Computed values

crystal & symmetry & system & theory & remark & electronic DOS in a window of about ±0.4 eV centered on the Fermi energy [states/eV per atom] \\
\hline
W2MoCrC4 & Pmm2 & - & DFT-PBEsol & - & 0.236 \\
CoNi3Si8 (cobalt nickel silicide) & Cmmm & Ni-site Ag (Ag_Ni) (site 1 of 2), 1 in 6 & DFT-PBE & - & 0.280 \\
Si3C & P-4m2 & - & DFT-PBE & - & 0.130 \\
δ-WN & - & W-site Nb (Nb_W), 1 in 18 & DFT-PBE & - & 0.517 \\
Se & Pm-3m & - & DFT-PBEsol & - & 0.500 \\
CrWMoO9 (chromium tungsten molybdenum oxide) & P2/m & - & DFT-PBEsol & - & 0.239 \\
VWN2 (vanadium tungsten nitride) & Pmm2 & W-site Sn (Sn_W), 25% Sn & DFT-PBE & doubtful: the average over energy may be far from the value at the Fermi level itself, and can even change the other way & 0.414 \\
La2Zn6Pb3Si & P-6m2 & - & DFT-r2SCAN & - & 0.459 \\